First-principles data

Pd adatom on Pd(100); DFT (PBEsol); d_min(adatom–Pd) at the saddle point of the lowest-energy hopping path 2.48 Å; height above the topmost atom of the clean surface at the saddle point of the lowest-barrier hop 1.90 Å; q_Bader at the saddle point of the easiest hop 0.02 e; adatom spin moment magnitude (Hirshfeld) at the lowest-barrier hopping saddle point 0.00 μ_B
single Cu adatom on the Mo_0.75Pd_0.25 top layer of Mo(110); r2SCAN+rVV10 (remark: the added element's arrangement is assumed); minimum adatom–Pd distance in the ground-state adsorption geometry 2.46 Å; height above the topmost atom of the clean surface at the most stable adsorption site 1.69 Å; Bader charge q in the most favorable site -0.18 e; adatom local spin magnetic moment, magnitude, by Hirshfeld analysis at the energetically most favorable site 0.00 μ_B